DFT results

## a 3-atom Nb cluster on α-cristobalite SiO2(101) with 2.4 OSiMe3 and 2.4 OH per nm²
r²SCAN+rVV10 results
remark: this method missed its lab check; reactions weren't searched for, so a lower one may exist
energy of the surface-bond-breaking configuration relative to the lowest-energy intact configuration: -3.18 eV

## Ir_5/NH-TiN(111) (full NH layer on the next N sites)
r²SCAN+rVV10 results
remark: an idealized termination; this method missed its lab check; reactions weren't searched for, so a lower one may exist
energy of the surface-bond-breaking configuration relative to the lowest-energy intact configuration: -3.16 eV

## supported Cu_6 cluster on the θ-TaN(0001) surface with a complete NH layer in the next N positions
DFT-PBEsol results
remark: an idealized termination; the same calculation in r2SCAN+rVV10 missed its lab check; reactions weren't searched for, so a lower one may exist
energy of the surface-bond-breaking configuration relative to the lowest-energy intact configuration: -2.15 eV